formula & space group & theory & calculated minimum direct band gap [eV] \\
\hline
TeS$_{7}$ & P2$_{1}$2$_{1}$2$_{1}$ & HSE06 & 2.73 \\